{"compound": "PtN2O2", "space_group": "R-3m", "system": "Au substituting for Pt, 1 in 7", "method": "r2SCAN+rVV10", "lattice constant a [Å]": 3.153, "mean distance from the doped site to its 6 nearest neighbours [Å]": 2.108, "change in volume per atom [%]": 1.135}
{"compound": "rhombohedral KClF2", "space_group": "No. 166", "system": "Se_Cl center, sublattice concentration 1/8", "method": "r2SCAN", "lattice constant a [Å]": 4.313, "lattice constant c [Å]": 16.99, "mean distance from the doped site to its 2 nearest neighbours [Å]": 1.976, "change in volume per atom [%]": -0.224}
{"compound": "monoclinic ZnTiNb2O8", "space_group": "No. 3", "method": "r2SCAN", "lattice constant a [Å]": 4.696, "lattice constant b [Å]": 5.688, "lattice constant c [Å]": 4.960}
{"compound": "tetragonal ZrRhPdAl", "space_group": "No. 119", "method": "r2SCAN", "lattice constant a [Å]": 4.176, "lattice constant c [Å]": 7.335, "density [g/cm³]": 8.505, "mean distance to the nearest neighbour [Å]": 2.779, "shortest distance between two atoms [Å]": 2.779}
{"compound": "monoclinic InGa7PSb7", "space_group": "No. 8", "system": "Al_Ga center (site 6 of 7), sublattice concentration 1/14", "method": "r2SCAN", "lattice constant a [Å]": 28.24, "lattice constant b [Å]": 4.321, "lattice constant c [Å]": 7.482, "mean distance from the doped site to its 4 nearest neighbours [Å]": 2.659, "change in volume per atom [%]": 0.158}
{"compound": "tetragonal NaLi2CrO4", "space_group": "No. 121", "system": "Mg_Na center, sublattice concentration 1/4", "method": "r2SCAN", "lattice constant a [Å]": 4.812, "lattice constant c [Å]": 7.639, "mean distance from the doped site to its 4 nearest neighbours [Å]": 2.048, "change in volume per atom [%]": -1.345}
{"compound": "AuCu2NiSn2", "space_group": "C2/m", "method": "r2SCAN", "lattice constant a [Å]": 13.49, "lattice constant b [Å]": 3.844, "lattice constant c [Å]": 7.835, "density [g/cm³]": 10.54, "mean distance to the nearest neighbour [Å]": 2.563, "β of the conventional cell [°]": 105.9}
{"compound": "trigonal GaB2P2Sb", "space_group": "No. 156", "system": "Si_P center (next to 3 B and 1 Ga), sublattice concentration 1/8", "method": "r2SCAN", "lattice constant a [Å]": 3.581, "lattice constant c [Å]": 8.981, "mean distance from the doped site to its 4 nearest neighbours [Å]": 2.202, "change in volume per atom [%]": -0.226}
{"compound": "orthorhombic LaCu2Sb2S2O4", "space_group": "No. 69", "system": "Zn_Cu center, sublattice concentration 1/6", "method": "r2SCAN+rVV10", "lattice constant a [Å]": 5.417, "lattice constant b [Å]": 5.415, "lattice constant c [Å]": 23.82, "mean distance from the doped site to its 4 nearest neighbours [Å]": 2.364, "change in volume per atom [%]": 0.797}
{"compound": "CaTlSbCl6", "space_group": "P312", "method": "HSE06", "lattice constant a [Å]": 7.076, "lattice constant c [Å]": 6.989, "density [g/cm³]": 3.172, "mean distance to the nearest neighbour [Å]": 2.738, "shortest distance between two atoms [Å]": 2.659}
{"compound": "beta-Mn-type Mo3Al2C", "system": "Sn_Al center, sublattice concentration 1/16", "method": "r2SCAN", "lattice constant a [Å]": 6.873, "change in volume per atom [%]": 0.912}
{"compound": "La8P3NTe4", "space_group": "R-3m", "method": "r2SCAN", "lattice constant a [Å]": 8.577, "lattice constant c [Å]": 22.27}
{"compound": "triclinic RhCo3Ag2", "space_group": "No. 1", "method": "PBEsol", "lattice constant a [Å]": 2.664, "lattice constant b [Å]": 5.113, "lattice constant c [Å]": 6.223, "density [g/cm³]": 10.41, "mean distance to the nearest neighbour [Å]": 2.469, "mean distance from Co to its 12 nearest neighbours [Å]": 2.611}
{"compound": "tetragonal BaZn2AlSn", "space_group": "No. 107", "system": "Ga_Al center, sublattice concentration 1/5", "method": "r2SCAN", "lattice constant a [Å]": 4.633, "lattice constant c [Å]": 11.20, "mean distance from the doped site to its 5 nearest neighbours [Å]": 2.659, "change in volume per atom [%]": -0.292}
{"compound": "hexagonal Sc4C2SSe", "space_group": "No. 187", "system": "P_C center, sublattice concentration 1/8", "method": "r2SCAN", "lattice constant a [Å]": 3.517, "lattice constant c [Å]": 12.14, "mean distance from the doped site to its 6 nearest neighbours [Å]": 2.515, "change in volume per atom [%]": 2.535}
{"compound": "tetragonal ZrRh6Al", "space_group": "No. 123", "method": "r2SCAN", "lattice constant a [Å]": 5.488, "lattice constant c [Å]": 3.850, "density [g/cm³]": 10.54, "mean distance to the nearest neighbour [Å]": 2.683, "mean distance from Al to its 12 nearest neighbours [Å]": 2.703}
{"compound": "trigonal Zr6VSb2", "space_group": "No. 157", "system": "In_Sb center, sublattice concentration 1/6", "method": "r2SCAN", "lattice constant a [Å]": 7.760, "lattice constant c [Å]": 3.785, "mean distance from the doped site to its 9 nearest neighbours [Å]": 3.039, "change in volume per atom [%]": 0.334}
{"compound": "In3Ga2Al3As8", "space_group": "Cm", "method": "r2SCAN", "lattice constant a [Å]": 7.142, "lattice constant b [Å]": 4.124, "lattice constant c [Å]": 27.14}
{"compound": "stannite Cu2ZnSiS4", "space_group": "No. 121", "system": "Sb_S center, sublattice concentration 1/16", "method": "r2SCAN", "lattice constant a [Å]": 5.260, "lattice constant c [Å]": 10.62, "mean distance from the doped site to its 4 nearest neighbours [Å]": 2.514, "change in volume per atom [%]": 2.577}
{"compound": "tetragonal Ti5Ru4Ga", "space_group": "No. 123", "system": "Al_Ga center, sublattice concentration 1/4", "method": "r2SCAN", "lattice constant a [Å]": 3.084, "lattice constant c [Å]": 15.38, "mean distance from the doped site to its 14 nearest neighbours [Å]": 2.891, "change in volume per atom [%]": 0.145}
{"compound": "D022 Pd3In", "system": "Fe_Pd center (site 2 of 2), sublattice concentration 1/24", "method": "r2SCAN", "lattice constant a [Å]": 4.095, "lattice constant c [Å]": 7.646, "mean distance from the doped site to its 12 nearest neighbours [Å]": 2.802, "change in volume per atom [%]": -0.170}
{"compound": "Sn3S4Se2", "system": "nanosheet", "method": "r2SCAN", "lattice constant a [Å]": 3.728, "lattice constant b [Å]": 19.33, "height between the outermost atoms [Å]": 3.247}
{"compound": "MoSi2-type Ti2Pd", "space_group": "No. 139", "system": "Mo_Ti center, sublattice concentration 1/18", "method": "r2SCAN", "lattice constant a [Å]": 3.093, "lattice constant c [Å]": 9.983, "mean distance from the doped site to its 14 nearest neighbours [Å]": 2.937, "change in volume per atom [%]": -0.049}
{"compound": "A15 Nb3Ge", "space_group": "Pm-3n", "system": "Fe substituting for Ge, 1 in 8", "method": "r2SCAN", "lattice constant a [Å]": 5.134, "mean distance from the doped site to its 12 nearest neighbours [Å]": 2.848, "change in volume per atom [%]": -0.726}
{"compound": "YbAl3", "system": "(311) film, about 8 Å thick", "method": "PBEsol", "lattice constant a [Å]": 5.910, "lattice constant b [Å]": 19.60, "mean distance to the nearest neighbour [Å]": 2.801, "height between the outermost atoms [Å]": 6.742}
{"compound": "AgAlSe2", "space_group": "P-4m2", "system": "Cd substituting for Ag, 1 in 8", "method": "r2SCAN", "lattice constant a [Å]": 3.989, "lattice constant c [Å]": 6.303, "mean distance from the doped site to its 4 nearest neighbours [Å]": 2.682, "change in volume per atom [%]": 1.958}
{"compound": "orthorhombic Fe5B2Si", "space_group": "No. 69", "method": "PBEsol", "lattice constant a [Å]": 7.693, "lattice constant b [Å]": 7.694, "lattice constant c [Å]": 10.10}
{"compound": "Ni3Si", "space_group": "Pm-3m", "system": "In substituting for Ni, 1 in 24", "method": "r2SCAN", "lattice constant a [Å]": 3.503, "mean distance from the doped site to its 12 nearest neighbours [Å]": 2.571, "change in volume per atom [%]": 3.326}
{"compound": "triclinic Ag3Cu3P2S8", "space_group": "No. 1", "system": "Hg_Cu center (site 2 of 3), sublattice concentration 1/6", "method": "r2SCAN", "lattice constant a [Å]": 6.363, "lattice constant b [Å]": 6.406, "lattice constant c [Å]": 7.776, "change in volume per atom [%]": 3.147}
{"compound": "L12 Fe3Ga", "space_group": "No. 221", "system": "Co_Fe center, sublattice concentration 1/24", "method": "PBEsol", "lattice constant a [Å]": 3.598, "mean distance from the doped site to its 12 nearest neighbours [Å]": 2.539, "change in volume per atom [%]": -0.025}
{"compound": "triclinic NaInSb", "space_group": "No. 1", "method": "r2SCAN", "lattice constant a [Å]": 4.490, "lattice constant b [Å]": 5.891, "lattice constant c [Å]": 7.749}
{"compound": "tetragonal RbSn2Cl5", "space_group": "No. 140", "system": "Ga_Sn center, 12.5% Ga-doped", "method": "r2SCAN", "lattice constant a [Å]": 8.105, "lattice constant c [Å]": 14.35, "mean distance from the doped site to its 8 nearest neighbours [Å]": 3.099, "change in volume per atom [%]": 0.212}